First-principles data

DFT-PBEsol run on Sn₂AsSe (R3̄m), same cell size and shape as Sn₂AsTe finished: density of states within about 0.2 eV of the Fermi energy = 0.621 states/eV per atom, avg. Fermi velocity vF = 6.282 10⁵ m/s, intraband plasma frequency ωp (isotropic average) = 5.821 eV, ab-plane unscreened plasma frequency = 5.985 eV, ħω_p,c = 5.477 eV, direction-averaged ρλ = 11.02 10⁻¹⁶ Ω m²